First-principles data

At the rev-vdW-DF2 with spin-orbit coupling level, monolayer H-MoTe2 on a polar monolayer of CuInP2S6 (√3×√3 on 1×1 cells, rotated by 30°, the polar layer strained to fit, the polar layer's dipole away from H-MoTe2, which lies on its side without the Cu) (remark: not checked against measurements) shows a calculated band gap of 0.3 eV. According to r2SCAN+rVV10, the reaction Si-H + H2 → Si-H + H2 of one molecule with one Si-H bond in amorphous silicon nitride with 20 at.% incorporated H (SiN:H, simulated as Si₄₄N₆₂H₂₆) (at one 1.48 Å bond picked for a low transition state, with the attacked Si bonded to 1 H and 3 N, and the leaving H to 1 Si, at the transition state) (remark: the glass is a bond-switching model; other bonds change too) has a magnitude of the imaginary frequency with all other glass atoms fixed of 608 cm-1, a distance of the departing hydrogen atom from the attacked silicon atom of 1.72 Å, a separation between the Si under attack and the incoming molecule's attacking H of 2.25 Å, a r(attacking H···transferred H) of 1.19 Å and a distance d between the departing hydrogen and the hydrogen being transferred of 0.90 Å. At the a collision-limit estimate on CCSD(T)//PBE0-D3(BJ) with Lindemann falloff level, the gas-phase reaction Al(CH3CH(CH3)O)Cl2 → AlCl2 + CH3CH(CH3)O (remark: not checked against measurements) shows a log10 of an upper bound on the rate constant in s⁻¹ at 300 °C, in 100 Pa of N₂ of -24.6. According to r2SCAN ΔSCF on r2SCAN+rVV10 geometries, a surface O atom (bonded to Ir, and to Si of the adsorbate; 0.8 Å above the adsorbate-free surface's top heavy atom) beside reacted SiCl4 (split into Cl3Si (on Ir and O) and Cl (on Ir)) on Ir(111)-(2×2)-O (θ = 1/4, fcc sites) (surface coverage 0.98 nm⁻²) (remark: its lab check passed, but had no case like this; other products may be lower) has an O 1s binding energy (referenced to the Fermi level, calibrated to one measured line) of 529.86 eV. At the scalar-relativistic MP2 level, the Ru–Ba pair (neutral atoms, isolated) (lowest-energy spin-unrestricted solution found) (remark: unlike r2SCAN's) shows a difference between the numbers of majority- and minority-spin electrons at 0.7 Å of 2, a difference between the numbers of majority- and minority-spin electrons at 0.9 Å of 2 and a difference between the numbers of majority- and minority-spin electrons at 2.2 Å of 0.00. At the DD-RSH-CAM level, a niobium substitutional on hafnium (NbHf) in ferroelectric orthorhombic hafnium(IV) oxide (remark: this method missed its lab check) shows a highest thermodynamically stable charge state of 1 e. At the r²SCAN level, ScRhSi₂ (Pnma) (r2SCAN-relaxed structure, b < a < c) shows an average Fermi velocity of 5.06 ×10⁵ m/s. At the r2SCAN+rVV10 level, AlMe2Cl adsorbed on fluorinated hexagonal La2O3(0001), with 15.0 F per nm² (adsorbed without dissociation, 0.83/nm²) (remark: not checked against measurements; one of several forms of this termination; the surface is metastable, as it has a lower form) shows an adsorption energy relative to half a free dimethylaluminum chloride molecule, [AlMe2Cl]2 of -1.04 eV. According to optB88-vdW on rev-vdW-DF2 geometries, an ordered monolayer of the phosphonic acid C6H7O3P (R-PO(OH)2 → RPO3H* + ½ H2, R = phenyl) on clean Ru(0001) (Γ = 4.54 molecules nm⁻², 2/cell) (remark: not checked against measurements; noisy by about 0.05 eV) has a work function of the unfunctionalized surface of 5.32 eV. At the ωB97M-V/SMD//B3LYP-D4 with no outer waters and a literature proton hydration energy level, the aqueous equilibrium [NbOF3(OH)(H2O)]⁻ ⇌ [NbOF3(OH)2]²⁻ + H⁺ (remark: this method missed its lab check; the method's mean absolute error on like measurements is 4.1 log units) shows a pK_a at 25 °C of 10.5 and a ΔrG⦵(25 °C) of 60.1 kJ mol⁻¹. At the ωB97M-V//ωB97X-D3(BJ) level, the gas-phase reaction MoOF4 + Si(NH2)(OSiH3)3 → Mo(OSi(OSiH3)3)(NH2)F4 (second reactant: a molecular model of an amino group on oxide; surface modeled: silicon oxynitride) (remark: not checked against measurements) shows a 298 K reaction enthalpy of -13.1 kJ mol⁻¹, a ΔG_rxn (100 °C, 1 bar) of 62.8 kJ mol⁻¹, a ΔG_rxn (200 °C, 1 bar) of 83.4 kJ mol⁻¹, a ΔG_rxn (300 °C, 1 bar) of 103.8 kJ mol⁻¹ and a ΔG_rxn (400 °C, 1 bar) of 124.1 kJ mol⁻¹. At the r2SCAN+rVV10 level, a Pca2_1 ZrO₂ (111) slab in vacuum (10 cation layers) (P along c, 1 F⁻ adsorbed on the P+ surface and 1 F substituting for O on the P− surface per 46 Å²) (remark: not checked against measurements) shows a layer-resolved ECoN, cation layer 7 from the positive (P+) polar surface of 6.8, a layer-resolved ECoN, cation layer 8 from the positive (P+) polar surface of 6.8, a layer-resolved ECoN, cation layer 9 from the positive (P+) polar surface of 6.7 and a layer-resolved ECoN, cation layer 10 from the positive (P+) polar surface of 5.8. According to B2GP-PLYP-D3(BJ)//ωB97X-D3(BJ), the gas-phase dissociative electron attachment e⁻ + SnMe3Ph → SnMe3⁻ + Ph (remark: not checked against measurements) has a thermodynamic threshold energy at 0 K of 1.94 eV. According to rev-vdW-DF2, the decomposition of adsorbed SiOC(CH₃)(CHC(CH₃)(O)) to adsorbed acetylacetonate and adsorbed atomic silicon on the (0001) surface of cobalt (acac: acetylacetonate) has a breaking O-Si bond distance at the TS of 2.15 Å, an abs(ν_imag) at the TS, rigid slab of 56 cm-1, a net adsorbate charge at the transition state from Bader analysis of -0.73 e and a ZPE(TS) − ZPE(reactant state) of -0.05 eV. According to B2GP-PLYP-D3(BJ)//ωB97X-D3(BJ), the gas-phase dissociative ionization e⁻ + CuCl(OH) → Cu(OH) + Cl⁺ + 2 e⁻ (remark: not checked against measurements; the double hybrid and the other functionals disagree) has a thermodynamic threshold energy at 0 K of 15.24 eV. At the HSE level, regular bond between two germanium atoms near the Ge(001)/GeO₂ interface (1.1 Å into the Ge from interface 1, at a site bonded to 3 Ge + 1 O) (remark: one site in one model) shows a total spin magnetic moment (q = 0) of 0.00 μ_B and a shortest Ge···Ge separation across the vacancy, charge state 0 of 2.51 Å. According to PBEsol (partly with r2SCAN force constants) + T-matrix, palladium at a substitutional site (PdC) in carbon (C) (Fd-3m) (-1 charge state with 3 unpaired e⁻) (remark: not checked against measurements; leaves out scattering by the defect's spin or reorientation; from a small supercell, whose images affect the defect strongly) has a frequency of resonant phonon scattering of 5.6 THz. At the PBE0-D3(BJ)/SMD//B3LYP-D4 level, the aqueous cleavage of the Si-H bond of SiH(SiH3)2-H (a cluster model of silicon) by HF with acetic acid (3 further explicit waters, etchant at 1 mol/L, its parts already together, associative path) (remark: this method missed its lab check; in ωB97M-V/SMD it lies below a neighboring minimum, so is no barrier from that side) shows a G(TS1) − ΣG(isolated reactants) at 25 °C (Si–F bond formation and 3 H transfers) of 81.4 kJ mol⁻¹ and a free energy of the second transition state (Si–H bond breaking with 2 hydrogen transfers) with respect to the isolated reactants at 25 °C of 76.5 kJ mol⁻¹. According to HISS, a phosphorus substitutional on oxygen (PO) in low quartz (silicon(IV) oxide) (total magnetic moment 1 μB for q = +4 and 0 μB for q = +3, metastable configuration at q = +4) (remark: it has rearranged away from the named sites; one charge is never the lowest (negative U); an unsure charge correction; this method missed its lab check) has an E(4+/3+) - E_VBM of 1.32 eV and an E_CBM - E(4+/3+) of 7.65 eV. At the GGA-PBEsol level, a superlattice of alternating (110) layers of perovskite SrTiO₃ and LaAlO₃ (3 and 1 cation planes in turn, stress-free, space group Pmma, pseudocubic axes a ≤ b) (remark: the same calculation in r2SCAN+rVV10 missed its lab check; its symmetry isn't settled; omits the quantum motion that keeps real SrTiO3 non-polar) shows a soft-mode frequency along the a axis of 100 cm-1, a soft-mode frequency along the b axis of 100 cm-1, a frequency of the soft mode polarized along c of 70 cm-1, a fractional soft-mode contribution to ε_ion along a of 0.28, a fractional soft-mode contribution to ε_ion along b of 0.28 and a soft-mode fraction of the ionic dielectric constant along c of 0.50. At the r2SCAN+rVV10 level, the band of the symmetric N-H stretch of weakly hydrogen-bonded NH2 bonded to Si (one mode per cell) at the reacting site after the step N-H* + SiMe2(NMe2)2 → N-SiMe(NMe2)2* + CH4 on (0001) surface of β-Si₃N₄ bearing 6.0 NH₂ and 6.0 NH per square nanometer (lateral cell size 1.5 nm²) (remark: the product may have lower forms) shows a bond length averaged over the stretching bonds of 1.014 Å, a Cartesian IFC between the bonded atoms in the bond direction of 40.7 eV/Å² and a H···N hydrogen-bond length of 2.24 Å. According to HSE06 + Boltzmann transport with a constant mean free path, ZrNiAl (P-62m) (cell and coordinates from the r²SCAN meta-GGA) (remark: the same calculation in r2SCAN missed its lab check; so anisotropic that a polycrystal's value can lie far from the mean) has an ordinary Hall coefficient R0 at 295 K in a weak field parallel to a (negative for electron-like carriers) of -2.48 ×10⁻¹⁰ m³/C, a RH (ordinary, B → 0, B ∥ c, T = 295 K, negative if electron-like) of 68.5 ×10⁻¹⁰ m³/C and a 295 K ordinary Hall coeff. (low field, avg. over directions, − for electrons, + for holes) of 21.2 ×10⁻¹⁰ m³/C. According to r²SCAN, elemental rhodium (Rh) (Fm-3m) (uniaxial tension along [100] superimposed on a constant hydrostatic tensile stress of 2 GPa, other stress components relaxed, stress and strain relative to the hydrostatic state) (remark: run without spin, though a magnetic state lies lower at the highest stress; past the first instability in r2SCAN) has an enthalpy change ΔH at a tensile strain of 27.5% of 565.5 meV per atom, an enthalpy change ΔH at a tensile strain of 30% of 632.3 meV per atom, an enthalpy change ΔH at a tensile strain of 32.5% of 698.4 meV per atom and an enthalpy change ΔH at a tensile strain of 35% of 763.4 meV per atom. According to HSE06 on r2SCAN+rVV10 geometries, monoclinic (P21/c) Hf0.5Zr0.5O2 with Sc on 6.25% of the cation sites and compensating vacancies on 1.56% of the O sites (clamped to the polar phase's (111) plane at +1% biaxial strain, in its own lowest orientation, one quasi-random Hf15Zr15Sc2O63 cell) (remark: not checked against measurements) has an offset of the highest occupied level from that of the polar Pca2_1 film, aligned at the anions of -0.22 eV and a conduction-band offset relative to the polar Pca21 film (anion-aligned) of -0.16 eV. At the HSE06 on r2SCAN geometries level, a Ga atom (bonded to 4 O and 1 H; to 5 O without the defect; 1.92 Å from the defect) at an O vacancy holding two H (charge +2; as one H on metal and a hydroxyl; the missing O was bonded to 4 Ga; nearest metals Ga at 1.8 Å, Ga at 2.1 Å, Ga at 2.2 Å, Ga at 2.4 Å and Ga at 3.3 Å) in non-crystalline Ga₂O₃ (remark: such values missed their lab check; a learned potential made the glass) shows a C_Q(⁷¹Ga) of 16.5 MHz. At the ωB97M-V/C-PCM//B3LYP-D4 level, the aqueous oxidation of the Si-H bond of Si(SiH3)(NH2)(OH)-H (a cluster model of silicon with nitrogen) by HO2⁻ (3 further explicit waters, etchant at 1 mol/L, multistep oxidation) (remark: this method missed its lab check; probably overstates the barrier, as another protonated group would leave first; probably too high, as this functional overestimates saddles with a long O-O bond) shows a maximum Gibbs energy rise from the reactants or any on- or off-path minimum to a later transition state at 25 °C of 50.3 kJ mol⁻¹ and a log10(k_Eyring/s⁻¹) per bond at 25 °C with 1 mol/L etchant of 4.0. According to harmonic transition-state theory on r2SCAN+rVV10//rev-vdW-DF2, the reaction CHCCH* → CHC* + CH* on Mo(110) (remark: the same calculation in rev-vdW-DF2 missed its lab check on barriers) has a log10(k1/s⁻¹), forward step, T = 200 °C of 8.0, a log10(k1/s⁻¹), forward step, T = 300 °C of 8.9, a log10(k1/s⁻¹), forward step, T = 400 °C of 9.6 and a log₁₀(k_−1/s⁻¹), reverse step, per site with θ = 1 for each reacting adsorbate, T = 300 °C of 0.4. According to HSE, a Si atom (bonded to 1 O at 1.64 Å and 3 C at 1.85 to 1.91 Å; 1.8 Å from the defect's centre; 0.1 Å into the 4H-SiC from the interface) at a C dangling bond (backed by three Si) (charge 0; spin moment 1 μB; 0.4 Å into the 4H-SiC from the interface) in a stack of SiO₂ on (1-100)-oriented SiC (4H polytype) (remark: one small model of the interface) has a q_Si (IAO, ground state) of 1.31 e. According to r2SCAN ΔSCF on r2SCAN+rVV10 geometries, an Al atom (bonded to H and N, and to 2 Ni of the surface) of intact adsorbed AlH3(NMe3) on bare NiAl(110) (coverage 1.08 per nm²) (remark: its lab check passed, but had no case like this) has a ΔBE(Al 2p3/2) vs. the substrate peak of 0.82 eV, an initial-state part of BE(Al 2p3/2) − BE(substrate Al 2p3/2) of 0.49 eV and an Al 2p3/2 final-state shift vs. the substrate line of 0.33 eV. At the DD-PBE0 level, interstitial O in amorphous In-Ga oxide (In:Ga = 2:1) (at a site where it rests at charge 0 as a peroxide ion, with O bonded to In at 2.12 Å, In at 2.19 Å, and O bonded to In at 2.22 Å, In at 2.25 Å, In at 2.35 Å) (remark: a learned potential made the glass; not checked against measurements, and a related check on crystals missed; a single hole may be bound too weakly; one site in one model) shows a U_eff of -1.43 eV. At the LAK on r2SCAN geometries level, an O atom (bonded to 2 In, 1 Ga and 1 Zn; 2.77 Å from the defect) at an O vacancy holding one H (charge -1; as H on metal; the missing O was bonded to 2 In and 1 Ga; nearest metals Ga at 2.1 Å, Ga at 2.3 Å, In at 2.6 Å, In at 2.8 Å and In at 3.5 Å) in non-crystalline InGaZnO₄ (remark: such values missed their lab check; a learned potential made the glass; it may ionize in a larger cell; metals trap two of the electrons, and in HSE06 such forms are almost never as stable as charge +1) shows a ¹⁷O C_Q of 4.93 MHz. At the ωB97M-V/SMD//B3LYP-D4 level, the second intermediate in the aqueous oxidation of the Ge-Si bond of Ge(OH)3-SiH3 (a cluster model of SiGe) by H2O2 (3 further explicit waters, etchant at 1 mol/L, multistep oxidation; at this point: with the bond broken and nothing in its place) shows an intrinsic atomic orbital (IAO) charge on the Ge center of 0.87 e and a charge of the departing Si atom in the intrinsic atomic orbital basis of 1.02 e.